Calculated properties

compound	symmetry	case	experiment	theory	remark	result
ordered Sn0.5Ge0.5STe0.5Se0.5	-	two-dimensional crystal	-	r²SCAN	-	density of electronic states g(E) within roughly 0.4 eV on either side of the Fermi level 0.204 states/eV per atom
monoclinic MoAg(010) surface	P21/m	6.1 Å film	-	r2SCAN+SOC	-	computed bandgap 0.00 eV
orthorhombic ordered W0.5Mo0.5N(100) surface	Imm2	8.6 Å film	-	r²SCAN	-	vacuum work function 4.45 eV
rhombohedral GeSb2Se4	R3m	two-dimensional crystal, 1 layer	-	PET-OMAD-S (machine-learned potential)	doubtful: it includes the strain energy of another functional's geometry	formation energy per atom -0.22 eV atom⁻¹
orthorhombic La3Sc(100) surface	Imm2	9.0 Å film	-	GGA-PBEsol	-	average distance from each atom to its closest neighbor 3.373 Å; film thickness (nucleus to nucleus) 7.234 Å; shortest interatomic distance 3.285 Å
orthorhombic Al2O3(100) surface	Pbcn	3.5 Å film	Al2O3 (phase not stated): electron affinity 1.35 eV	GGA-PBE	-	electron affinity 3.11 eV
cubic ordered GaAs0.75P0.25	P-43m	-	-	GGA-PBE	-	V/N 23.3 Å³/atom
w-BN(11-20) surface	P63mc	7.7 Å film	BN (cubic, F-43m): electron affinity -0.3 eV	HSE06@PBE	-	electron affinity 2.07 eV
monoclinic ordered Ge1.5Si1.5N4	Pm	neutral V_Ge (site 1 of 3), 28-atom cell, from the pure elements	-	RPBE	doubtful: it includes the strain energy of another functional's geometry	E_f 7.50 eV
rhombohedral TaTi4C5	R-3m	N_C (site 2 of 3), 20% N	-	GGA-PBE	-	density of electronic states g(E) within roughly 0.4 eV on either side of the Fermi level 0.278 states/eV per atom
2H-VS2	-	-	-	DFT-LDA	doubtful: it includes the strain energy of another functional's geometry	formation energy per atom -1.05 eV atom⁻¹
NiCuAl	-	(110)-oriented slab, about 12 Å thick, with Sn for the outermost Al	-	r²SCAN	-	vacuum work function 4.38 eV
RuO2	P42/mnm	neutral O vacancy, 24-atom cell	-	GGA-PBEsol	-	mean outward relaxation of the nearest neighbours around the defect -0.018 Å; maximum displacement of a host atom from its unrelaxed position 0.039 Å
Al2Cu	-	(100) film, about 13 Å thick	-	DFT-LDA	doubtful	density of electronic states g(E) within roughly 0.2 eV on either side of the Fermi level 0.366 states/eV per atom
monoclinic ordered GaAs0.8Sb0.2	Cm	-	-	PBEsol+D3	-	computed energy gap between occupied and unoccupied states 0.000 eV
tetragonal Ru2PtCoAl2(110) surface	P4mm	4.1 Å film	-	GGA-PBE	-	vacuum work function 4.85 eV